DFT results

According to WC, hexagonal Hf3B2Bi (P63/mmc, No. 194) (remark: doubtful) has a density of electronic states g(E) within roughly 0.4 eV on either side of the Fermi level of 0.414 states/eV per atom.